{"formula": "water-solvated [Ru(NO3)(OH)(H2O)4] complex", "case": "octahedral, singlet, ligand bound by 1 O; ligand, in any protonation state: nitrate", "xc": "ωB97M-V/SMD//B3LYP-D4 with no outer waters", "Ru–O(ligand) WBI": 0.28, "Ru–hydroxido Wiberg BO": 0.44, "Ru–Ow Wiberg bond index (min)": 0.27, "maximum ruthenium–water bond order (Wiberg)": 0.29}
{"formula": "water-solvated [RuO(O2)(OH)2(H2O)] complex", "case": "trigonal bipyramidal, triplet, ligand bound by 1 O; ligand, in any protonation state: peroxide", "xc": "ωB97M-V/SMD//B3LYP-D4 with no outer waters", "remark": "a ligand is largely a radical, so the oxidation state is only formal", "Ru–O(ligand) WBI": 0.50, "Ru–oxo bond order (Wiberg)": 1.64, "Ru–hydroxido Wiberg BO": 0.74, "Ru–O(H2O) WBI": 0.24}
{"formula": "monocation [Ru(HO2)(OH)(H2O)4]⁺ in water solution", "case": "octahedral, doublet, ligand bound by 1 O, protonated at O; ligand, in any protonation state: peroxide", "xc": "ωB97M-V/SMD//B3LYP-D4 with no outer waters", "Ru–O(ligand) WBI": 0.72, "Ru–hydroxido Wiberg BO": 0.69, "Ru–Ow Wiberg bond index (min)": 0.25, "maximum ruthenium–water bond order (Wiberg)": 0.32}
{"formula": "[Ru(HO2)2(H2O)4]2+ (solvent: water)", "case": "octahedral, singlet, ligand bound by 2 O, protonated at O ×2; ligand, in any protonation state: peroxide", "xc": "ωB97M-V/SMD//B3LYP-D4 with no outer waters", "Ru–O(ligand) WBI": 0.95, "Ru–Ow Wiberg bond index (min)": 0.31, "maximum ruthenium–water bond order (Wiberg)": 0.33}